DFT results

[r²SCAN] TaIr8 [I4/mmm, No. 139], (211) surface plane: WF = 4.91 eV
[r²SCAN] KNaLaTaO5 [P4/nmm, No. 129]: crystal density = 5.52 g/cm³, energy relative to competing phases = -21 meV/atom, cohesive energy = 6.09 eV atom⁻¹
[HSE06] CdCoS2 [I-42d, No. 122]: calculated minimum direct band gap = 3.43 eV, calculated E_g^SOC = 3.02 eV
[r²SCAN] Sr3Cd2As2Se2 [R-3m], (10-17) surface: surface formation energy = 0.43 J/m^2
[GLLB-SC] K2ZrO2(O2) [P-1, No. 2]: calculated minimum direct gap minus fundamental gap from GLLB-SC = 0.04 eV
[r²SCAN+rVV10] RbZnP [P63/mmc, No. 194]: calculated energy gap = 1.08 eV
[r²SCAN] LiFeIr2 [Fm-3m, No. 225], (311) surface plane: surface formation energy = 2.40 J/m^2
[HSE06] Bi4SnTe7 [P-3m1, No. 164]: calculated energy gap = 0.67 eV